r2SCAN+rVV10 run on Sr3B2Se6 (R-3c) finished: net moment = 0.0 μB per atom
DFT (PBE) run on KMg4As3 (R-3m) finished: net moment = 0.0 μB per atom
r2SCAN meta-GGA run on BaAgO2 (Ama2) finished: net moment = 0.0 μB per atom
r2SCAN meta-GGA run on PbBiAuF8 (I-4, #82) finished: net moment = 0.0 μB per atom
r2SCAN meta-GGA run on barium perchlorate (Fddd, #70) finished: net moment = 0.0 μB per atom
r2SCAN meta-GGA run on Ti2B2N (P-6m2, #187) finished: net moment = 0.0 μB per atom
r2SCAN+D4 run on HAsO2 (Pc) finished: net moment = 0.0 μB per atom
r2SCAN+rVV10 run on KAgV2O6 (C2/c, #15) finished: net moment = 0.0 μB per atom
r2SCAN+rVV10 run on Li3Zn2Co3O8 (R-3m, #166) finished: net moment = 0.0 μB per atom
DFT (PBEsol) run on NaZr2N3 (C2/m, #12) finished: net moment = 0.0 μB per atom
r2SCAN+rVV10 run on potassium hexahydroxoplumbate(IV) (R-3, #148) finished: net moment = 0.0 μB per atom
r2SCAN+rVV10 run on Sn2OBr2 (C2/m, #12) finished: net moment = 0.0 μB per atom
r2SCAN+rVV10 run on Na2MgSnTe4 (I-4, #82) finished: net moment = 0.0 μB per atom
r2SCAN meta-GGA run on LaBi3O4S2 (C2/m) finished: net moment = 0.0 μB per atom
vdW-DF3-opt2 run on calcium magnesium nitride (P-3m1, #164) finished: net moment = 0.0 μB per atom
r2SCAN meta-GGA run on TbFe2B2 (I4/mmm, #139) (remark: 4f moments left out; the magnetic order is undecided) finished: net moment = 0.6 μB per atom
DFT (PBEsol) run on Cs2Te2Br (I4/mmm, #139) finished: net moment = 0.0 μB per atom
r2SCAN meta-GGA run on YRuPO (P4/nmm, #129) finished: net moment = 0.0 μB per atom
r2SCAN+rVV10 run on CaPbTi2O6 (Pmc21, #26) finished: net moment = 0.0 μB per atom
r2SCAN meta-GGA run on LiTh2Ru3 (R-3m) finished: net moment = 0.0 μB per atom
r2SCAN meta-GGA run on LiRh2B2 (I41/amd, #141) finished: net moment = 0.0 μB per atom
r2SCAN meta-GGA run on GaRh3O6 (R3, #146) finished: net moment = 0.0 μB per atom
r2SCAN+rVV10 run on AlCH (P4/nmm, #129) finished: net moment = 0.0 μB per atom
DFT (PBEsol) run on ScIrPd2H2 (I4/mmm) finished: net moment = 0.0 μB per atom